r2SCAN+rVV10 run on Ag₄SnSe₄(110) (Cmcm) finished: valence band maximum below the vacuum level = 5.40 eV
r2SCAN+rVV10 run on ordered Hg₀.₂₅Cd₀.₇₅Te(102) (I4̄2m) finished: valence band maximum below the vacuum level = 5.39 eV
r2SCAN run on Tl₂SnTe₃(010) (Pnma) finished: valence band maximum below the vacuum level = 4.26 eV
r2SCAN run on orthorhombic yttrium(III) fluoride(101) finished: valence band maximum below the vacuum level = 9.18 eV
r2SCAN+rVV10 run on wolframite indium orthoniobate(010) finished: valence band maximum below the vacuum level = 7.34 eV
r2SCAN+rVV10 run on Ba₃AlAs₃(001) (Cmce) finished: valence band maximum below the vacuum level = 2.95 eV
r2SCAN run on In₂AlP₃(010) (Imm2) finished: valence band maximum below the vacuum level = 5.49 eV
r2SCAN run on Ca₂Ru₃O₈(111) (C2/m) finished: valence band maximum below the vacuum level = 5.14 eV
r2SCAN+rVV10 run on Ag₂SnTe₂S(100) (Cmc2₁) finished: valence band maximum below the vacuum level = 5.12 eV
r2SCAN run on Ba2BiSbO6 (R-3), (10-14) surface finished: valence band maximum below the vacuum level = 5.48 eV
r2SCAN run on In₂Ta₃Cl₉(111̄) (C2/m) finished: valence band maximum below the vacuum level = 4.65 eV
r2SCAN run on La7Ta3W4O30 (P-1), (001) surface finished: valence band maximum below the vacuum level = 7.18 eV
r2SCAN run on AgBTe₂(110) (I4̄2d) finished: valence band maximum below the vacuum level = 5.17 eV
r2SCAN run on Ca₂ZrTiSi₂O₁₀(110) (P1̄) finished: valence band maximum below the vacuum level = 6.82 eV
r2SCAN run on RbCu₃Se₂(111) (C2/m) finished: valence band maximum below the vacuum level = 3.69 eV
r2SCAN+rVV10 run on Mg₂HgCdS₄(102) (I4̄2m) finished: valence band maximum below the vacuum level = 6.44 eV
r2SCAN run on ScPdP(210) (Pnma) finished: valence band maximum below the vacuum level = 3.93 eV
r2SCAN+rVV10 run on Tl₂ZnSnS₄(110) (I4̄2m) finished: valence band maximum below the vacuum level = 4.86 eV
r2SCAN run on Sr₂GaGeP(100) (P2₁/m) finished: valence band maximum below the vacuum level = 3.02 eV
r2SCAN run on wolframite nickel tungsten oxide(010) finished: valence band maximum below the vacuum level = 6.49 eV
r2SCAN run on CdGaSbS(112̄0) (R3m) finished: valence band maximum below the vacuum level = 5.11 eV
r2SCAN+rVV10 run on Rb₂OsO₂F₄(001) (C2/m) finished: valence band maximum below the vacuum level = 5.11 eV
r2SCAN+rVV10 run on Sc₂GeO₅(101̄) (C2/c) finished: valence band maximum below the vacuum level = 7.64 eV
r2SCAN run on KSbP₂S₆(101̄) (P2₁) finished: valence band maximum below the vacuum level = 6.27 eV
r2SCAN run on AuAlS₂(011̄2) (R3̄m) finished: valence band maximum below the vacuum level = 6.28 eV
r2SCAN run on Sr3Nb2O8 (R-3m), (10-11) surface finished: valence band maximum below the vacuum level = 5.20 eV
r2SCAN run on CCTO (calcium copper titanium oxide), (100) surface finished: valence band maximum below the vacuum level = 5.15 eV
r2SCAN+rVV10 run on ZrSnO₄(111̄) (P2/c) finished: valence band maximum below the vacuum level = 7.22 eV
r2SCAN run on TlYP₂Se₆(001) (P2₁) finished: valence band maximum below the vacuum level = 5.50 eV
r2SCAN+rVV10 run on Ge₂S(010) (Cmcm) finished: valence band maximum below the vacuum level = 5.25 eV
r2SCAN+rVV10 run on geikielite (magnesium titanium trioxide), (101̄4) surface finished: valence band maximum below the vacuum level = 7.22 eV
r2SCAN+rVV10 run on BeTe (F-43m), (110) surface finished: valence band maximum below the vacuum level = 5.48 eV